First-principles data

With HSE06, we obtain for the Al(Ga)–N(O) pair in indium gallium zinc oxide InGaZnO4 (space group P2/m) (Ga and Zn ordered in rows, charge +2, spin 1/2, on the O site with 2 Ga and 2 Zn at a mean 1.99 Å, about Cs symmetry, nucleus: In with 6 O at 2.13 to 2.23 Å, 3.02 Å from the atom with the most spin) (remark: the isotropic part lacks core polarization) an isotropic ¹¹⁵In hyperfine coupling a of -25.8 MHz and an axial ¹¹⁵In hyperfine coupling b (A∥ = a + 2b) of -0.73 MHz. With HSE06, we obtain for the F(O)–N(O) pair in cubic In2O3 (charge +1, spin 1/2, about C1 symmetry, nucleus: In with 1 N at 2.11 Å, 4 O at 2.16 to 2.19 Å and 1 F at 2.28 Å, 2.11 Å from the atom with the most spin) (remark: the isotropic part lacks core polarization) an isotropic ¹¹⁵In hyperfine coupling a of -229 MHz and an axial ¹¹⁵In hyperfine coupling b (A∥ = a + 2b) of -3.48 MHz.